Calculated properties

InNa<sub>5</sub>S<sub>4</sub>(001) surface (#11), film 15.6 angstroms in thickness
functional: hybrid DFT (HSE06)
specific surface energy: 0.3 J/m²

Bi<sub>2</sub>Sr<sub>4</sub>O(100) surface (#107), film 5.0 angstroms in thickness
functional: DFT (LDA)
remark: doubtful: it includes the strain energy of another functional's geometry
specific surface energy: 0.7 J/m²

Cu<sub>2</sub>Ag<sub>7</sub>(100) surface (#2), film 14.4 angstroms in thickness
functional: HISS
remark: doubtful: it includes the strain energy of another functional's geometry
specific surface energy: 1.0 J/m²

CsAuTeSe2 (C2/c), (001) surface, 7.3 Å film
functional: DFT (r2SCAN)
specific surface energy: 0.1 J/m²

BiSnIn<sub>2</sub>Au(11-20) surface (#156), film 9.0 angstroms in thickness
functional: TM
remark: doubtful: it includes the strain energy of another functional's geometry
specific surface energy: 0.7 J/m²

Ag<sub>3</sub>Au<sub>2</sub>(001) surface (#71), film 7.2 angstroms in thickness
functional: MACE-MPA-0 (machine-learned potential)
specific surface energy: 0.8 J/m²

Al<sub>5</sub>Fe<sub>2</sub>Ti(100) surface (#139), film 3.9 angstroms in thickness
functional: DFT (r2SCAN)
specific surface energy: 1.8 J/m²

SrAs(11-20) surface (#187), film 14.4 angstroms in thickness
functional: PET-OMat-S (machine-learned potential)
specific surface energy: 0.6 J/m²